First-principles data

compound  symmetry  method  E_f (5 nm NP, from slabs relaxed by MLIP, not DFT) [eV/atom]
α-lead(IV) oxide  #60  r2SCAN, with faces that a learned potential relaxed and DFT didn't  -0.852
Ba3Ta6Si4O26  P-62m  BEEF-vdW, with faces that a learned potential relaxed and DFT didn't  -2.822